Calculated properties

Q: What does hybrid DFT (HSE06) give for Y2O (P63mc)?
A: The formation energy from the elements is -1.9 eV atom⁻¹.

Q: What does hybrid DFT (HSE06) give for LiGe2H3O5 (P1)?
A: The formation energy from the elements is -1.2 eV atom⁻¹.

Q: What does DFT-PBEsol give for AgInSiS4 (I-4)?
A: The formation energy from the elements is -0.6 eV atom⁻¹.

Task: estimate the hybrid DFT (HSE06) result for BiCuGe (F$\bar{4}$3m, #216).
Answer: formation energy from the elements 0.2 eV atom⁻¹

Task: estimate the vdW-DF result for Cd$_{2}$HgMg$_{3}$S$_{6}$ (P3m1, #156) (remark: doubtful: it includes the strain energy of another functional's geometry).
Answer: formation energy from the elements -1.1 eV atom⁻¹

Q: What does BEEF-vdW give for AgHfMgZn (F$\bar{4}$3m, #216)?
A: The formation energy from the elements is -0.1 eV atom⁻¹.

Q: What does DFT (r2SCAN) give for AsBIn$_{2}$N$_{2}$ (P3m1, #156)?
A: The formation energy from the elements is 0.1 eV atom⁻¹.

Task: estimate the DFT (r2SCAN) result for InPdSn (P6$_{3}$mc, #186).
Answer: formation energy from the elements -0.3 eV atom⁻¹

Task: estimate the RPA@r²SCAN result for CrTaW$_{2}$ (Imm2, #44).
Answer: formation energy from the elements 0.0 eV atom⁻¹

Q: What does SevenNet-l3i5 (machine-learned potential) give for B$_{3}$CHf$_{4}$ (Pm$\bar{3}$m, #221)?
A: The formation energy from the elements is -0.6 eV atom⁻¹.

Task: estimate the DFT (r2SCAN) result for Co$_{2}$Sb$_{2}$TiV (P$\bar{4}$m2, #115).
Answer: formation energy from the elements -0.4 eV atom⁻¹

Task: estimate the hybrid DFT (HSE06) result for D019 Al$_{3}$Ti.
Answer: formation energy from the elements -0.4 eV atom⁻¹
As measured, Al3Ti (I4/mmm) has a formation enthalpy of -34 kcal/mol, or -0.369 eV/atom.